{"formula": "Y-doped GaAs (F-43m, 6.25% of Ga sites substituted, 1.4×10²¹ cm⁻³)", "case": "periodic dopants in the neutral charge state, lattice vectors of the r2SCAN-relaxed undoped host, spin-orbit effects omitted", "xc": "TASK on r2SCAN geometries", "remark": "not checked against measurements", "number of free carriers per dopant in the host's bands": 0.00}
{"formula": "Si_Sn-doped Zn2SnO4 (P4122) at 12.5% site fraction, 1.5×10²¹ Si/cm³", "case": "periodic dopants in the neutral charge state, lattice vectors of the r2SCAN-relaxed undoped host, spin-orbit effects omitted", "xc": "HSE06 on r2SCAN geometries", "remark": "not checked against measurements", "number of free carriers per dopant in the host's bands": 0.00, "computed band gap of the undoped host [eV]": 3.226}
{"formula": "oxygen-doped 2H-MoSe2 (P63/mmc) at a doping concentration of 2.0×10²¹ cm⁻³ (6.25% of Se sites)", "case": "layered bulk, periodic dopants (q = 0), undoped r2SCAN+rVV10 cell, w/o SOC", "xc": "TASK on r2SCAN+rVV10 geometries", "remark": "not checked against measurements", "number of free carriers per dopant in the host's bands": 0.00}
{"formula": "anatase TiO2 (I41/amd) with Ge on 6.25% of the Ti sites (1.8×10²¹ cm⁻³)", "case": "periodic array of neutral dopants, at the undoped r2SCAN lattice, no spin-orbit coupling", "xc": "TASK on r2SCAN geometries", "remark": "not checked against measurements", "number of free carriers per dopant in the host's bands": 0.00}